Simulation summary

- clean TiN(100), reaction [C4H9S]* + Hf(NMe2)4 → NMe2* + [C4H9S]Hf(NMe2)3 (Hf(NMe2)4 = tetrakis(dimethylamido)hafnium) at a full inhibitor layer of butanethiol (bound by BuSH → C4H9S* + ½ H2; 5.6 per nm²), less one molecule per cell,, A = 1.78 nm², P = 10 Pa: transition-state theory on rev-vdW-DF2//r2SCAN+rVV10 (remark: not checked against measurements; from a constrained structure, not a true saddle; the reference layer relaxed to a lower form; with estimated vibrations) log10 of the reaction probability at 250 °C -41.4
- clean (110) facet of Mo, reaction MoO2Cl2 → MoO2Cl2* (between the inhibitors) at a full inhibitor layer of butanal (bound by butanal → C4H7O* + ½ H2; 5.9 per nm²), A = 1.54 nm², P = 10 Pa: transition-state theory on rev-vdW-DF2//r2SCAN+rVV10 (remark: not checked against measurements; from a constrained structure, not a true saddle; the top may be a constrained point on the way into the layer; with estimated vibrations) log10 of the reaction probability at 400 °C -11.6
- bare W(110), reaction [C2H5O]* + MoOCl4 → Cl* + [C2H5O]MoOCl3 at a full inhibitor layer of ethanol (bound by EtOH → C2H5O* + ½ H2; 6.7 per nm²), 1.48 nm² cell, gas at 10 Pa: transition-state theory on r2SCAN+rVV10 (remark: not checked against measurements; a lower path may exist; each molecule is taken to wait as the bound ion; with estimated vibrations) log10 of the reaction probability at 400 °C 0.0